According to r2SCAN+rVV10, an individual Ir ad-atom on Ir(111) whose topmost layer has one in four atoms replaced by Zn (remark: the added element's arrangement is assumed) has a shortest distance to an Ir atom at the most stable adsorption site of 2.44 angstrom, a height above the topmost atom of the clean surface at the most stable adsorption site of 1.68 angstrom, a net Bader charge at the lowest-energy adsorption site of -0.16 e and an abs(ms) of the adatom from Hirshfeld partitioning, lowest-energy adsorption site of 0.31 μB.